Relaxed structures from a DFT study of these cases:
- interstitial N in Al8Mo3 (C2/m)
- interstitial N next to a vacancy of Al in Al8Mo3 (C2/m)
- interstitial N next to a vacancy of Mo in Al8Mo3 (C2/m)

They can include metastable forms and reference structures, such as a clean host or a free molecule. Learned potentials proposed many of the starting structures, and made any amorphous part.

A periodic cell (Al160Mo60N), relaxed in r2SCAN:
221
Lattice="-6.4852 9.0841 9.8463 6.4852 9.0841 -9.8463 -11.8624 9.0841 -9.8419" pbc="T T T"
Mo -6.892 18.168 -16.343
Al -5.036 16.353 -15.181
Al -3.029 14.538 -14.356
Al -7.613 16.355 -14.358
Al -7.613 19.982 -14.358
Mo -1.177 12.722 -13.197
Mo -5.757 14.539 -13.198
Mo -5.756 18.168 -13.198
Al -3.871 12.722 -12.577
Al -8.456 14.542 -12.576
Al -3.87 16.354 -12.581
Al -8.457 18.168 -12.579
Al -8.456 21.794 -12.576
Al -1.992 10.903 -11.612
Al -6.567 12.723 -11.61
Al -1.989 14.539 -11.61
Al -6.571 16.355 -11.611
Al -6.571 19.981 -11.611
Al -4.607 10.903 -10.731
Al -9.187 12.724 -10.731
Al -0.025 12.72 -10.73
Al -4.604 14.538 -10.729
Al -9.191 16.355 -10.729
Al -4.601 18.168 -10.727
Al -9.191 19.981 -10.729
Al -9.187 23.612 -10.731
Mo -7.278 10.902 -9.85
Mo -2.692 9.084 -9.844
Mo 1.893 10.901 -9.845
Mo -2.689 12.721 -9.84
Mo -7.273 14.538 -9.842
Mo -11.861 16.353 -9.838
Mo -2.677 16.355 -9.827
Mo -7.269 18.168 -9.837
Mo -11.861 19.983 -9.838
Mo -7.273 21.798 -9.842
Al -5.359 9.084 -8.958
Al 3.807 9.084 -8.969
Al -9.944 10.897 -8.963
Al -0.774 10.901 -8.955
Al -5.359 12.719 -8.955
Al -9.944 14.537 -8.955
Al -0.766 14.528 -8.959
Al -5.357 16.355 -8.951
Al -9.944 18.168 -8.952
Al -5.357 19.981 -8.951
Al -9.944 21.8 -8.955
Al -9.944 25.439 -8.963
Al -7.973 9.084 -8.079
Al 1.189 9.084 -8.077
Al -12.563 10.897 -8.085
Al -3.393 10.9 -8.075
Al -7.978 12.717 -8.076
Al 1.195 12.712 -8.078
Al -12.56 14.532 -8.073
Al -3.404 14.532 -8.077
Al -7.98 16.352 -8.073
Al -12.557 18.168 -8.064
Al -3.388 18.168 -8.076
Al -7.98 19.985 -8.073
Al -12.56 21.804 -8.073
Al -7.978 23.619 -8.076
Al -12.563 25.44 -8.085
Al -6.093 7.268 -7.11
Al 3.081 7.271 -7.118
Al -10.678 9.084 -7.109
Al -1.508 9.084 -7.108
Al -6.093 10.9 -7.11
Al 3.081 10.897 -7.118
Al -10.678 12.713 -7.113
Al -1.508 12.715 -7.113
Al -6.093 14.536 -7.104
Al -1.501 16.332 -7.147
Al -10.679 16.351 -7.108
Al -6.09 18.168 -7.103
Al -10.679 19.986 -7.108
Al -6.093 21.801 -7.104
Al -10.678 23.623 -7.113
Mo -8.793 7.27 -6.494
Mo 0.38 7.265 -6.487
Mo -4.207 9.084 -6.49
Mo -8.793 10.898 -6.494
Mo 0.38 10.903 -6.487
Mo -13.375 12.711 -6.493
Mo -4.207 12.719 -6.488
Mo -8.792 14.533 -6.489
Mo 0.386 14.532 -6.482
Mo -13.383 16.346 -6.484
Mo -4.186 16.363 -6.476
Mo -8.79 18.168 -6.487
Mo -13.383 19.991 -6.484
Mo -4.186 19.974 -6.476
Mo -8.792 21.803 -6.489
Mo -13.375 23.625 -6.493
Al -6.938 5.455 -5.333
Al 2.241 5.456 -5.337
Al -2.349 7.266 -5.331
Al -6.935 9.084 -5.332
Al 2.236 9.084 -5.336
Al -11.521 10.899 -5.334
Al -2.349 10.902 -5.331
Al -6.938 12.713 -5.333
Al 2.241 12.712 -5.337
Al -11.516 14.529 -5.334
Al -2.367 14.517 -5.324
Al -6.946 16.35 -5.328
Al -11.521 18.168 -5.33
Al -2.392 18.168 -5.3
Al -6.946 19.987 -5.328
Al -11.516 21.807 -5.334
Al -0.345 5.445 -4.504
Al -4.927 7.269 -4.508
Al -9.513 9.084 -4.511
Al -0.341 9.084 -4.51
Al -4.927 10.899 -4.508
Al -9.514 12.714 -4.51
Al -0.345 12.723 -4.504
Al -14.085 14.512 -4.507
Al -4.942 14.524 -4.506
Al -0.364 16.202 -4.504
Al -9.519 16.351 -4.505
Al -14.096 18.168 -4.501
Al -4.955 18.168 -4.483
Al -9.519 19.986 -4.505
Al -14.085 21.825 -4.507
Al -4.942 21.812 -4.506
Mo 1.513 3.636 -3.362
Mo -7.658 7.269 -3.351
Mo 1.517 7.267 -3.355
Mo -3.07 9.084 -3.355
Mo -7.658 10.899 -3.351
Mo 1.517 10.901 -3.355
Mo -12.242 12.713 -3.351
Mo -7.662 14.53 -3.351
Mo 1.513 14.532 -3.362
Mo -12.242 16.346 -3.353
Mo -7.667 18.168 -3.352
Mo -12.242 19.99 -3.353
Mo -3.075 5.454 -3.348
Mo -3.075 12.714 -3.348
Mo -3.112 16.319 -3.336
Mo -3.112 20.018 -3.336
Al -1.198 3.649 -2.686
Al -5.774 5.456 -2.731
Al -1.183 7.268 -2.733
Al -5.769 9.084 -2.732
Al -10.355 10.898 -2.734
Al -1.183 10.9 -2.733
Al -5.774 12.712 -2.731
Al -10.356 14.53 -2.73
Al -1.198 14.519 -2.686
Al -14.933 16.341 -2.734
Al -5.785 16.343 -2.722
Al -10.359 18.168 -2.73
Al -1.27 18.168 -2.74
Al -14.933 19.995 -2.734
Al -5.785 19.993 -2.722
Al 0.746 1.817 -1.765
Al -3.9 3.646 -1.757
Al 0.704 5.457 -1.766
Al -3.885 7.271 -1.767
Al -8.472 9.084 -1.764
Al 0.703 9.084 -1.768
Al -3.885 10.897 -1.767
Al -8.474 12.713 -1.764
Al 0.704 12.711 -1.766
Al -13.052 14.529 -1.764
Al -3.9 14.522 -1.757
Al -8.477 16.349 -1.765
Al 0.746 16.351 -1.765
Al -13.051 18.168 -1.769
Al -3.925 18.168 -1.779
Al -1.921 1.817 -0.896
Al -1.921 5.465 -0.877
Al -6.498 7.267 -0.885
Al -1.914 9.084 -0.888
Al -6.498 10.901 -0.885
Al -11.089 12.714 -0.882
Al -1.921 12.703 -0.877
Al -6.51 14.533 -0.883
Al -11.092 16.349 -0.885
Al -1.921 16.351 -0.896
Al -15.67 18.168 -0.9
Al -6.517 18.168 -0.883
Mo -0.001 3.632 -0.009
Mo -4.585 5.453 0.007
Mo -4.579 9.084 -0.004
Mo -9.162 10.897 0.019
Mo -4.585 12.715 0.007
Mo -9.174 14.531 0.006
Mo -0.001 14.536 -0.009
Mo -13.763 16.35 -0.004
Mo -4.592 16.351 0.001
Al -2.668 3.624 0.881
Al -2.668 7.275 0.891
Al -7.232 9.084 0.886
Al -2.668 10.893 0.891
Al -7.251 12.725 0.887
Al -11.844 14.533 0.891
Al -2.668 14.545 0.881
Al -7.259 16.351 0.891
Al -5.285 7.267 1.775
Al -5.285 10.901 1.775
Al -9.889 12.72 1.769
Al -5.29 14.54 1.769
Al -9.879 16.352 1.772
Al -3.394 5.429 2.705
Al -3.398 9.084 2.74
Al -7.987 10.92 2.7
Al -3.394 12.739 2.705
Al -7.994 14.537 2.734
Mo -6.05 9.084 3.396
Mo -6.1 12.72 3.364
Mo -10.692 14.534 3.358
Al -4.197 7.187 4.496
Al -4.197 10.981 4.496
Al -8.852 12.735 4.522
Al -6.849 11.05 5.342
N -6.907 9.084 5.367
Mo -4.935 9.084 6.404
Mo -6.496 9.084 9.808

A periodic cell (Al159Mo60N), relaxed in r2SCAN:
220
Lattice="-6.4852 9.0841 9.8463 6.4852 9.0841 -9.8463 -11.8624 9.0841 -9.8419" pbc="T T T"
Mo -6.875 18.149 -16.35
Al -5.029 16.351 -15.198
Al -3.024 14.539 -14.362
Al -7.604 16.351 -14.376
Al -7.606 19.966 -14.373
Mo -1.177 12.723 -13.195
Mo -5.755 14.54 -13.201
Mo -5.755 18.163 -13.201
Al -3.873 12.724 -12.582
Al -8.457 14.541 -12.586
Al -3.871 16.351 -12.584
Al -8.457 18.162 -12.586
Al -8.448 21.787 -12.578
Al -1.987 10.904 -11.608
Al -6.569 12.725 -11.616
Al -1.987 14.537 -11.606
Al -6.573 16.351 -11.615
Al -6.569 19.978 -11.616
Al -4.607 10.902 -10.733
Al -9.184 12.727 -10.731
Al -0.021 12.723 -10.72
Al -4.604 14.538 -10.731
Al -9.193 16.351 -10.732
Al -4.604 18.165 -10.731
Al -9.184 19.975 -10.731
Al -9.198 23.631 -10.74
Mo 1.89 10.893 -9.856
Mo -11.798 9.141 -9.836
Mo -2.698 9.086 -9.846
Mo -7.262 10.909 -9.845
Mo -2.685 12.721 -9.832
Mo -7.27 14.538 -9.841
Mo -2.684 16.351 -9.83
Mo -7.27 18.165 -9.841
Mo -7.262 21.793 -9.845
Mo -11.798 23.562 -9.836
Al 3.873 8.894 -9.123
Al -5.357 9.082 -8.96
Al -9.94 10.9 -8.966
Al -0.764 10.882 -8.965
Al -5.359 12.714 -8.96
Al -9.947 14.534 -8.956
Al -9.947 18.169 -8.956
Al -5.359 19.989 -8.96
Al -9.94 21.803 -8.966
Al -9.945 25.435 -8.987
Al -0.772 14.547 -8.942
Al -5.355 16.351 -8.949
Al -7.988 9.081 -8.089
Al 1.218 9.08 -8.071
Al -12.582 10.889 -8.094
Al -3.395 10.892 -8.08
Al -7.987 12.715 -8.083
Al 1.206 12.706 -8.072
Al -12.561 14.531 -8.074
Al -3.412 14.536 -8.077
Al -7.987 16.351 -8.08
Al -12.561 18.172 -8.074
Al -3.412 18.166 -8.077
Al -7.987 19.988 -8.083
Al -12.582 21.813 -8.094
Al -7.988 23.621 -8.089
Al -12.522 25.435 -8.136
Al 3.096 7.267 -7.15
Al 3.112 10.842 -7.191
Al -1.49 12.693 -7.151
Al -6.09 7.267 -7.114
Al -10.666 9.081 -7.138
Al -1.504 9.084 -7.105
Al -6.094 10.893 -7.117
Al -10.678 12.708 -7.117
Al -6.097 14.528 -7.117
Al -10.678 16.351 -7.112
Al -1.502 16.351 -7.056
Al -6.097 18.175 -7.117
Al -10.678 19.995 -7.117
Al -6.094 21.809 -7.117
Al -10.666 23.621 -7.138
Mo -8.773 7.267 -6.483
Mo 0.38 7.267 -6.482
Mo -4.2 9.086 -6.482
Mo -8.782 10.901 -6.487
Mo 0.385 10.898 -6.484
Mo -13.376 12.706 -6.495
Mo -4.202 12.711 -6.489
Mo -8.791 14.534 -6.492
Mo 0.387 14.533 -6.463
Mo -13.375 16.351 -6.488
Mo -8.791 18.169 -6.492
Mo -13.376 19.997 -6.495
Mo -4.202 19.992 -6.489
Mo -8.782 21.802 -6.487
Mo -13.361 23.638 -6.503
Mo -4.202 16.351 -6.448
Al 2.261 12.663 -5.354
Al -2.397 14.419 -5.383
Al -2.397 18.284 -5.383
Al -6.935 5.454 -5.333
Al 2.247 5.458 -5.349
Al -2.348 7.267 -5.33
Al -6.935 9.08 -5.333
Al 2.247 9.076 -5.349
Al -11.519 10.883 -5.345
Al -2.344 10.91 -5.324
Al -6.95 12.699 -5.332
Al -11.521 14.527 -5.337
Al -6.966 16.351 -5.337
Al -11.521 18.176 -5.337
Al -6.95 20.003 -5.332
Al -11.519 21.82 -5.345
Al -0.183 16.351 -4.557
Al -0.336 5.445 -4.506
Al -4.926 7.267 -4.506
Al -9.509 9.08 -4.516
Al -0.336 9.089 -4.506
Al -4.932 10.906 -4.504
Al -9.521 12.712 -4.511
Al -0.317 12.731 -4.488
Al -14.089 14.52 -4.502
Al -4.987 14.483 -4.508
Al -9.532 16.351 -4.506
Al -14.089 18.182 -4.502
Al -4.987 18.22 -4.508
Al -9.521 19.99 -4.511
Al -14.091 21.821 -4.527
Al -4.932 21.797 -4.504
Mo -3.226 16.351 -3.564
Mo 1.52 3.642 -3.363
Mo 1.515 7.267 -3.359
Mo 1.52 10.893 -3.363
Mo -12.243 12.709 -3.358
Mo -7.682 14.523 -3.366
Mo 1.562 14.518 -3.381
Mo -12.243 16.351 -3.359
Mo -7.682 18.18 -3.366
Mo -12.243 19.993 -3.358
Mo -3.073 5.443 -3.347
Mo -7.655 7.267 -3.344
Mo -3.073 9.092 -3.347
Mo -7.662 10.895 -3.348
Mo -3.088 12.74 -3.344
Mo -3.088 19.963 -3.344
N -1.262 16.351 -2.946
Al -1.185 3.619 -2.717
Al -5.772 5.449 -2.727
Al -1.186 7.267 -2.734
Al -5.772 9.086 -2.727
Al -10.358 10.894 -2.735
Al -1.185 10.916 -2.717
Al -5.783 12.714 -2.702
Al -10.364 14.528 -2.73
Al -14.944 16.351 -2.714
Al -5.805 16.351 -2.737
Al -10.364 18.174 -2.73
Al -14.933 19.999 -2.731
Al -5.783 19.989 -2.702
Al -1.211 14.49 -2.616
Al -1.211 18.212 -2.616
Al 0.743 1.825 -1.764
Al -3.881 3.627 -1.755
Al 0.705 5.452 -1.77
Al -3.882 7.267 -1.763
Al -8.472 9.082 -1.76
Al 0.705 9.082 -1.77
Al -3.881 10.908 -1.755
Al -8.473 12.714 -1.762
Al 0.743 12.71 -1.764
Al -13.064 14.531 -1.772
Al -3.9 14.611 -1.768
Al -8.484 16.351 -1.776
Al 0.453 16.351 -1.808
Al -3.9 18.092 -1.768
Al -13.064 18.171 -1.772
Al -1.93 1.803 -0.85
Al -1.915 5.452 -0.887
Al -6.502 7.267 -0.88
Al -1.915 9.083 -0.887
Al -6.506 10.896 -0.874
Al -11.092 12.717 -0.887
Al -1.93 12.731 -0.85
Al -6.519 14.55 -0.888
Al -11.096 16.351 -0.889
Al -15.683 18.156 -0.893
Al -6.519 18.152 -0.888
Mo 0 3.643 -0.004
Mo -4.588 5.454 0.013
Mo 0 7.267 -0.001
Mo -4.588 9.08 0.013
Mo -9.17 10.898 0.014
Mo 0 10.891 -0.004
Mo -4.595 12.725 -0.01
Mo -9.183 14.533 0
Mo -13.748 16.351 -0.002
Mo -4.686 16.351 0.021
Al -2.612 14.725 0.723
Al -2.671 3.64 0.883
Al -2.667 7.267 0.891
Al -7.257 9.072 0.904
Al -2.671 10.895 0.883
Al -7.25 12.737 0.881
Al -11.843 14.537 0.886
Al -7.263 16.351 0.894
Al -5.284 7.267 1.788
Al -5.28 10.913 1.774
Al -9.88 12.727 1.767
Al -5.267 14.539 1.776
Al -9.875 16.351 1.772
Al -3.391 5.439 2.735
Al -3.391 9.095 2.735
Al -7.976 10.926 2.696
Al -3.373 12.777 2.656
Al -7.989 14.535 2.741
Mo -6.099 9.085 3.383
Mo -6.1 12.721 3.362
Mo -10.685 14.533 3.364
Al -4.167 7.267 4.521
Al -4.224 10.955 4.492
Al -8.829 12.709 4.522
Al -6.802 10.888 5.358
Mo -4.923 9.101 6.466

A periodic cell (Al159Mo60N), relaxed in r2SCAN:
220
Lattice="-6.4852 9.0841 9.8463 6.4852 9.0841 -9.8463 -11.8624 9.0841 -9.8419" pbc="T T T"
Mo -6.894 18.174 -16.334
Al -5.035 16.352 -15.179
Al -3.027 14.534 -14.359
Al -7.613 16.351 -14.356
Al -7.613 19.985 -14.351
Mo -1.173 12.719 -13.199
Mo -5.755 14.536 -13.197
Mo -5.759 18.169 -13.199
Al -3.869 12.721 -12.58
Al -8.455 14.534 -12.582
Al -3.865 16.354 -12.582
Al -8.454 18.165 -12.574
Al -8.456 21.797 -12.561
Al -1.984 10.909 -11.607
Al -6.571 12.721 -11.611
Al -1.976 14.542 -11.619
Al -6.564 16.351 -11.609
Al -6.563 19.982 -11.607
Al -4.602 10.909 -10.728
Al -9.19 12.722 -10.732
Al -0.011 12.733 -10.736
Al -4.595 14.539 -10.728
Al -9.189 16.35 -10.733
Al -4.592 18.163 -10.727
Al -9.191 19.98 -10.726
Al -9.196 23.618 -10.727
Mo -2.688 9.088 -9.844
Mo -7.271 10.907 -9.839
Mo 1.902 10.894 -9.848
Mo -2.665 12.736 -9.828
Mo -7.269 14.537 -9.842
Mo -2.657 16.338 -9.833
Mo -7.271 18.165 -9.843
Mo -7.276 21.799 -9.846
Al -5.357 9.088 -8.956
Al 3.818 9.084 -8.961
Al -9.945 10.909 -8.952
Al -0.772 10.903 -8.958
Al -5.352 12.727 -8.952
Al -9.944 14.538 -8.958
Al -9.947 18.165 -8.956
Al -5.348 19.977 -8.955
Al -9.947 21.798 -8.953
Al -9.945 25.436 -8.951
Al -0.733 14.631 -8.935
Al -5.349 16.353 -8.949
Al -7.979 9.088 -8.074
Al 1.195 9.083 -8.081
Al -12.566 10.91 -8.069
Al -3.393 10.907 -8.079
Al -7.978 12.724 -8.074
Al 1.187 12.664 -8.09
Al -12.573 14.549 -8.096
Al -3.384 14.544 -8.061
N 1.284 14.641 -8.052
Al -7.977 16.351 -8.074
Al -12.586 18.167 -8.09
Al -3.361 18.161 -8.068
Al -7.977 19.981 -8.075
Al -12.577 21.792 -8.075
Al -7.978 23.617 -8.075
Al -12.569 25.435 -8.073
Al -6.09 7.268 -7.114
Al 3.082 7.266 -7.116
Al -10.68 9.088 -7.111
Al -1.505 9.085 -7.113
Al -6.091 10.905 -7.112
Al 3.079 10.898 -7.119
Al -10.686 12.728 -7.111
Al -1.505 12.729 -7.094
Al -6.09 14.537 -7.105
Al -10.686 16.353 -7.116
Al -6.088 18.166 -7.109
Al -10.685 19.98 -7.114
Al -6.089 21.798 -7.115
Al -10.681 23.615 -7.111
Al -1.504 16.365 -7.034
Mo -8.791 7.268 -6.491
Mo 0.387 7.271 -6.494
Mo -4.202 9.088 -6.496
Mo -8.795 10.907 -6.489
Mo 0.385 10.904 -6.484
Mo -13.42 12.741 -6.502
Mo -4.201 12.719 -6.485
Mo -8.797 14.537 -6.488
Mo -13.406 16.354 -6.506
Mo -4.206 16.353 -6.477
Mo -8.794 18.166 -6.488
Mo -13.386 19.973 -6.489
Mo -4.202 19.981 -6.488
Mo -8.79 21.799 -6.489
Mo -13.377 23.617 -6.486
Mo 0.356 14.548 -6.386
Al -6.934 5.449 -5.338
Al 2.241 5.445 -5.341
Al -2.343 7.266 -5.341
Al -6.936 9.087 -5.335
Al 2.242 9.082 -5.334
Al -11.525 10.904 -5.33
Al -2.355 10.897 -5.331
Al -6.941 12.718 -5.328
Al 2.245 12.69 -5.3
Al -11.538 14.541 -5.332
Al -2.363 14.522 -5.307
Al -6.941 16.352 -5.329
Al -11.531 18.171 -5.335
Al -2.35 18.194 -5.317
Al -6.939 19.983 -5.334
Al -11.528 21.795 -5.335
Al -0.336 5.449 -4.521
Al -4.92 7.274 -4.521
Al -9.511 9.088 -4.507
Al -0.341 9.087 -4.511
Al -4.928 10.906 -4.511
Al -9.52 12.718 -4.506
Al -0.355 12.67 -4.474
Al -14.119 14.546 -4.496
Al -4.937 14.529 -4.5
Al -9.521 16.352 -4.509
Al -0.357 16.411 -4.48
Al -14.102 18.176 -4.516
Al -4.931 18.166 -4.507
Al -9.515 19.985 -4.509
Al -14.105 21.794 -4.513
Al -4.92 21.796 -4.521
Mo 1.52 3.634 -3.358
Mo -3.061 5.454 -3.378
Mo -7.656 7.268 -3.363
Mo 1.521 7.269 -3.361
Mo -3.064 9.089 -3.377
Mo -7.663 10.899 -3.355
Mo 1.516 10.901 -3.354
Mo -12.252 12.72 -3.357
Mo -7.665 14.532 -3.351
Mo 1.51 14.533 -3.358
Mo -12.252 16.351 -3.355
Mo -7.665 18.17 -3.35
Mo -3.076 19.98 -3.358
Mo -3.079 12.712 -3.348
Mo -3.082 16.35 -3.345
Mo -12.245 19.986 -3.349
Al -1.18 3.628 -2.754
Al -5.757 5.45 -2.756
Al -1.178 7.27 -2.746
Al -5.762 9.093 -2.739
Al -10.352 10.897 -2.724
Al -1.189 10.892 -2.718
Al -5.777 12.708 -2.716
Al -10.36 14.533 -2.728
Al -1.187 14.535 -2.744
Al -5.776 16.349 -2.727
Al -14.947 16.363 -2.714
Al -10.359 18.171 -2.729
Al -1.191 18.18 -2.708
Al -14.945 19.987 -2.727
Al -5.774 19.984 -2.733
Al 0.705 1.826 -1.762
Al -3.875 3.621 -1.8
Al 0.707 5.45 -1.779
Al -3.863 7.286 -1.778
Al -8.448 9.077 -1.752
Al 0.707 9.082 -1.771
Al -3.885 10.894 -1.762
Al -8.461 12.71 -1.756
Al 0.703 12.717 -1.764
Al -13.055 14.535 -1.761
Al -3.889 14.529 -1.759
Al -8.471 16.351 -1.764
Al 0.704 16.351 -1.756
Al -13.057 18.172 -1.762
Al -3.889 18.165 -1.766
Al -1.918 1.818 -0.891
Al -1.907 5.451 -0.914
Al -6.454 7.281 -0.92
Al -1.916 9.091 -0.902
Al -6.502 10.874 -0.866
Al -11.087 12.713 -0.883
Al -1.922 12.715 -0.883
Al -6.506 14.531 -0.881
Al -1.922 16.345 -0.884
Al -11.093 16.352 -0.884
Al -15.679 18.176 -0.875
Al -6.506 18.168 -0.886
Mo -4.552 5.434 -0.076
Mo -0.003 0.005 0.006
Mo 0 3.638 -0.002
Mo 0.008 7.268 -0.012
Mo -4.566 9.102 -0.045
Mo -9.171 10.894 0.004
Mo 0.004 10.9 -0.005
Mo -4.59 12.715 0.007
Mo -9.175 14.534 0
Mo -0.002 14.532 0.002
Mo -13.762 16.353 0.003
Mo -4.589 16.352 0.004
Al -2.694 7.293 0.835
Al -2.654 3.629 0.861
Al -7.162 8.988 0.936
Al -2.684 10.886 0.888
Al -7.247 12.705 0.89
Al -11.84 14.531 0.89
Al -2.673 14.529 0.892
Al -7.255 16.351 0.889
Al -5.3 10.838 1.77
Al -9.866 12.71 1.77
Al -5.292 14.525 1.768
Al -9.876 16.35 1.767
Al -3.382 5.537 2.746
Al -3.488 9.013 2.667
Al -7.971 10.88 2.722
Al -3.411 12.702 2.727
Al -7.984 14.529 2.73
Mo -6.123 9.08 3.416
Mo -6.097 12.71 3.352
Mo -10.686 14.532 3.35
Al -4.247 10.873 4.497
Al -8.825 12.706 4.501
Al -4.278 7.341 4.564
Al -6.82 10.891 5.323
Mo -4.974 9.09 6.52

A periodic cell (Al159Mo60N), relaxed in r2SCAN:
220
Lattice="-6.4852 9.0841 9.8463 6.4852 9.0841 -9.8463 -11.8624 9.0841 -9.8419" pbc="T T T"
Mo -6.887 18.164 -16.332
Al -5.032 16.351 -15.174
Al -7.611 16.351 -14.352
Al -7.61 19.972 -14.352
Al -3.024 14.534 -14.347
Mo -1.175 12.716 -13.199
Mo -5.753 14.538 -13.191
Mo -5.753 18.165 -13.191
Al -3.866 12.719 -12.572
Al -8.457 14.541 -12.57
Al -3.859 16.351 -12.575
Al -8.457 18.161 -12.57
Al -8.459 21.785 -12.566
Al -1.983 10.894 -11.617
Al -6.568 12.722 -11.607
Al -1.961 14.537 -11.59
Al -6.564 16.351 -11.603
Al -6.568 19.981 -11.607
Al -4.607 10.896 -10.734
Al -9.194 12.729 -10.722
Al -0.01 12.697 -10.74
Al -4.594 14.533 -10.725
Al -9.194 16.351 -10.723
Al -4.594 18.17 -10.725
Al -9.194 19.974 -10.722
Al -9.194 23.611 -10.727
Mo 1.902 10.876 -9.856
Mo -11.859 9.086 -9.843
Mo -7.279 10.902 -9.844
Mo -11.865 12.722 -9.836
Mo -2.688 12.704 -9.843
Mo -7.267 14.538 -9.835
Mo -2.642 16.351 -9.792
Mo -7.267 18.164 -9.835
Mo -11.865 19.981 -9.836
Mo -7.279 21.801 -9.844
Mo -11.859 23.616 -9.843
Al -5.363 9.079 -8.958
Al 3.82 9.074 -8.966
Al -9.946 10.905 -8.951
Al -0.77 10.88 -8.969
Al -5.36 12.712 -8.956
Al -0.722 14.495 -8.959
Al -5.36 19.991 -8.956
Al -9.946 21.797 -8.951
Al -9.941 25.435 -8.952
Al -9.957 14.54 -8.947
Al -5.346 16.351 -8.949
Al -9.957 18.163 -8.947
Al -7.979 9.084 -8.072
Al 1.198 9.074 -8.086
Al -12.566 10.9 -8.073
Al -3.404 10.885 -8.083
Al -7.983 12.721 -8.073
Al 1.207 12.699 -8.11
Al -12.609 14.544 -8.078
Al -3.391 14.507 -8.082
Al -7.985 16.351 -8.076
Al -12.609 18.159 -8.078
Al -3.391 18.195 -8.082
Al -7.983 19.982 -8.073
Al -12.566 21.802 -8.073
Al -7.979 23.619 -8.072
Al -12.559 25.435 -8.074
Al -1.539 16.351 -7.173
Al -6.094 7.267 -7.104
Al 3.087 7.267 -7.11
Al -10.676 9.085 -7.106
Al -1.506 9.077 -7.11
Al -6.096 10.895 -7.107
Al 3.087 10.885 -7.125
Al -10.688 12.723 -7.111
Al -1.521 12.665 -7.126
Al -6.086 14.534 -7.111
Al -10.7 16.351 -7.115
Al -6.086 18.169 -7.111
Al -10.688 19.979 -7.111
Al -6.096 21.808 -7.107
Al -10.676 23.618 -7.106
Mo -8.792 7.267 -6.486
Mo 0.385 7.267 -6.492
Mo -4.21 9.079 -6.49
Mo -8.793 10.903 -6.487
Mo 0.386 10.885 -6.499
Mo -13.384 12.711 -6.485
Mo -4.205 12.707 -6.488
Mo -8.794 14.539 -6.488
Mo -13.448 16.351 -6.49
Mo -4.167 16.351 -6.497
Mo -8.794 18.164 -6.488
Mo -13.384 19.992 -6.485
Mo -4.205 19.996 -6.488
Mo -8.792 21.8 -6.487
Mo -13.372 23.623 -6.486
Mo 0.363 14.447 -6.444
Al -6.937 5.455 -5.322
Al 2.237 5.454 -5.334
Al -2.355 7.267 -5.324
Al -6.937 9.079 -5.322
Al 2.237 9.081 -5.334
Al -11.521 10.901 -5.331
Al -2.361 10.877 -5.324
Al -6.937 12.715 -5.334
Al 2.249 12.67 -5.333
Al -11.54 14.534 -5.336
Al -2.349 14.472 -5.336
Al -6.942 16.351 -5.337
Al -11.54 18.169 -5.336
Al -2.349 18.23 -5.336
Al -6.937 19.988 -5.334
Al -11.521 21.802 -5.331
Al -0.341 5.457 -4.509
Al -4.93 7.267 -4.494
Al -9.509 9.085 -4.501
Al -0.341 9.077 -4.509
Al -4.934 10.886 -4.501
Al -9.516 12.717 -4.51
Al -0.35 12.663 -4.504
Al -14.113 14.501 -4.506
Al -4.92 14.531 -4.516
Al -9.524 16.351 -4.518
Al -14.113 18.202 -4.506
Al -4.92 18.172 -4.516
Al -9.516 19.985 -4.51
Al -14.095 21.814 -4.506
Al -4.934 21.817 -4.501
Al -0.346 16.351 -4.41
Mo -3.076 5.46 -3.352
Mo -3.076 9.075 -3.352
Mo -7.66 10.903 -3.352
Mo -12.249 12.716 -3.35
Mo -3.072 12.709 -3.353
Mo -7.658 14.54 -3.363
Mo 1.509 14.521 -3.36
Mo -12.263 16.351 -3.361
Mo -3.032 16.351 -3.378
Mo -7.658 18.163 -3.363
Mo -12.249 19.987 -3.35
Mo -3.072 19.994 -3.353
Mo 1.516 3.646 -3.345
Mo -7.659 7.267 -3.342
Mo 1.517 7.267 -3.35
Mo 1.516 10.889 -3.345
Al -1.192 3.655 -2.715
Al -5.77 5.457 -2.704
Al -1.191 7.267 -2.725
Al -5.77 9.077 -2.704
Al -10.352 10.9 -2.726
Al -1.192 10.88 -2.715
Al -5.768 12.722 -2.737
Al -10.364 14.537 -2.738
Al -1.177 14.501 -2.721
Al -14.947 16.351 -2.721
Al -5.765 16.351 -2.745
Al -10.364 18.166 -2.738
Al -1.177 18.202 -2.721
Al -14.944 20.002 -2.72
Al -5.768 19.981 -2.737
Al 0.701 1.83 -1.761
Al -3.88 3.639 -1.76
Al 0.694 5.458 -1.76
Al 0.694 9.076 -1.76
Al -3.88 10.896 -1.76
Al -8.468 12.724 -1.771
Al 0.701 12.704 -1.761
Al -13.059 14.532 -1.765
Al -3.875 14.54 -1.782
Al -8.472 16.351 -1.774
Al -13.059 18.171 -1.765
Al -3.875 18.162 -1.782
Al -3.888 7.267 -1.721
Al -8.447 9.082 -1.744
Al 0.733 16.351 -1.749
Al -1.919 1.819 -0.882
Al -1.934 5.469 -0.869
Al -1.934 9.066 -0.869
Al -6.495 10.921 -0.893
Al -11.092 12.722 -0.888
Al -1.919 12.715 -0.882
Al -6.499 14.543 -0.898
Al -11.096 16.351 -0.891
Al -1.901 16.351 -0.899
Al -15.679 18.176 -0.881
Al -6.499 18.159 -0.898
Al -6.453 7.267 -0.824
Mo -4.586 5.403 -0.021
Mo -0.006 7.267 0.01
Mo -4.586 9.131 -0.021
Mo -9.173 10.915 0.003
Mo -4.583 12.743 -0.009
Mo -9.178 14.542 -0.006
Mo -13.766 16.351 -0.002
Mo -4.58 16.351 -0.014
Mo -9.178 18.161 -0.006
Al -2.675 3.626 0.882
Al -2.804 7.267 0.908
Al -7.208 9.123 0.888
Al -2.675 10.909 0.882
Al -7.255 12.739 0.878
Al -11.848 14.54 0.889
Al -2.665 14.545 0.88
Al -7.257 16.351 0.883
Al -5.278 10.92 1.736
Al -9.889 12.734 1.763
Al -5.287 14.544 1.76
Al -9.877 16.351 1.77
Al -3.453 5.426 2.699
Al -3.453 9.108 2.699
Al -8.006 10.953 2.721
Al -3.398 12.734 2.722
Al -7.991 14.541 2.736
Mo -6.099 12.734 3.347
N -6.128 7.267 3.427
Mo -6.122 9.171 3.402
Mo -10.696 14.539 3.357
Al -4.206 7.267 4.543
Al -4.236 10.948 4.514
Al -8.846 12.742 4.523
Al -6.836 10.955 5.343
Mo -4.977 9.097 6.486
